First-principles data

| formula | symmetry | case | method | remark | result |
|---|---|---|---|---|---|
| TiAuIn | P63/mmc | - | GGA-PBEsol | - | c33 198.4 GPa; c44 38.71 GPa; isotropically averaged Drude plasma energy 4.096 eV; Drude ħω_p (ab-plane component) 2.587 eV; intraband plasma energy for polarisation parallel to the c axis 6.079 eV; orientationally averaged ρλ figure of merit 10.32 10⁻¹⁶ Ω m² |
| In₃AuP₂Se₂ | P4̄m2, #115 | - | r²SCAN | - | mass per unit volume 5.913 g/cm3; average nearest-neighbor distance ⟨dNN⟩ 2.577 Å; lattice constant a 4.207 Å; unit cell dimension c 12.08 Å; average of the 4 shortest interatomic distances from the Au site 2.605 Å |
| Al₈NiSc₂ | P4/mmm, #123 | - | r²SCAN | - | V/N 16.4 A^3/atom |
| Zn₂HgCd₃Te₆ | P3m1, #156 | - | r2SCAN+D3(BJ) | - | V/N 32.4 A^3/atom |
| hexagonal delafossite CuScO₂ | - | strained +3.38% in shear between [0001] and [112̄0] | r²SCAN | - | strain energy per atom 0.936 meV per atom; shear stress σs 0.681 GPa |
| AlIn₃N₂As₂ | Cm, #8 | - | r²SCAN | - | ΔEf -0.17 eV/atom |
| AlCu₂ | P2₁/m, #11 | - | r²SCAN | - | DOS near EF (about ±0.2 eV) 0.207 states/eV per atom |
| SrTeO₄ | R3̄m, #166 | - | QSGW | - | calculated min. direct gap 3.685 eV |
| Sn₂Ag₂Ni | P6̄m2, #187 | at the lattice parameters of NiCu₂Sn₂ | HSE12 | - | calculated band gap 0.00 eV |
| In₂Au₂Sb | P3̄m1, #164 | [112̄0] axis strained uniaxially by -3% | PET-OMAD-S (machine-learned potential) | without LO-TO splitting | maximum zone-center phonon frequency (no LO-TO splitting) 144 cm⁻¹ |
| SrPdRuGe2 | I-4m2 | - | HISS | - | DOS near EF (about ±0.2 eV) 0.213 states/eV per atom |
| CdZnIrSr | Cm, #8 | - | HSE06 | - | V/N 24.8 A^3/atom |
| InLu₂Ge | Amm2, #38 | - | SevenNet-0 (machine-learned potential) | - | polycrystalline shear modulus in the Voigt-Reuss-Hill approximation 20.13 GPa; E_Hill 55.05 GPa; Poisson's ratio (Hill) 0.368; speed of sound (longitudinal, polycrystalline) 3.222 km/s; polycrystalline transverse sound velocity 1.473 km/s; Debye characteristic temperature from elastic data 171.2 K |
| BiKSSe | R3m, #160 | - | GW (G0W0 from HSE06) | - | calculated band gap 2.25 eV |
| hexagonal NbB₂ | - | - | MN15-L | - | DOS near EF (about ±0.4 eV) 0.334 states/eV per atom |
| NbRb₂CsSe₃Te | Cm, #8 | - | vdW-DF3-opt2 | - | electron effective mass 1.18 m_e |